DFT results

We ran RS-DDH on RbPO₃ (P2₁/c) and found that its calculated largest spacing between adjacent energy levels near the Fermi level is 9.432 eV and its calculated energy separation between the highest filled and lowest empty states is 9.432 eV.
When S_Se in Cs₂Li₂ZrSe₄ (C222) (on 1 of 16 sublattice sites) is calculated with vdW-DF2 (remark: doubtful: it includes the strain energy of another functional's geometry), the energy of substitution is -0.48 eV.
When a neutral Na vacancy (site 1 of 2) in Na2TlSbI6 (R3) (30-atom cell) is calculated with GGA-PBEsol (remark: doubtful: the moment doesn't fit the electron count, so bands are partly filled on this k-mesh), the calculated largest spacing between adjacent energy levels near the Fermi level is 1.426 eV and the calculated energy separation between the highest filled and lowest empty states is 0.000 eV.
When Se substituting for O (site 2 of 3) in SrVP2O8 (C2/m) (1 in 24) is calculated with r²SCAN, the energy of substitution is 3.71 eV.
When the (110) face of chalcopyrite AgInSe₂ (slab thickness = 6.4 Å) is calculated with r²SCAN, the ionization potential (IP) is 5.90 eV.
We ran r²SCAN on a neutral Ca interstitial in Ca8PdAu5 (I-4) (28-atom cell) and found that its maximum host-atom displacement Δr_max is 1.858 Å.
When WMoAl2 (P4mm) is calculated with PET-OMAD-S (machine-learned potential), the V/N is 15.1 A^3/atom.
When CaPdP (Amm2) is calculated with r²SCAN, the DOS within ~0.4 eV of EF is 0.414 states/eV per atom.
We ran HSE on neutral Hf_Ti (14-fold site) in HfTi₄N (P1̄) (36-atom host supercell) and found that its DOS within ~0.4 eV of EF is 0.497 states/eV per atom.
We ran optPBE-vdW on neutral Nᵢ in Ba₃In₃Ga₂ (P6₃/mmc) (32-atom host supercell) and found that its DOS within ~0.4 eV of EF is 0.515 states/eV per atom.
We ran r²SCAN on Hg_In in YSc₂InN₄ (Imma) (on 1 of 4 sublattice sites) and found that its lattice parameter a is 6.565 Å, its unit-cell parameter b is 6.610 Å, its cell parameter along the c axis is 9.337 Å, its ⟨d⟩ from the doped site to its 6 NNs is 2.465 Å and its ΔV_atom/V_atom is 0.688 %.
We ran r²SCAN on the (11-20) surface of Al3BN2P2 (P3m1) (6.6 Å film) and found that its electron affinity χ is 3.32 eV.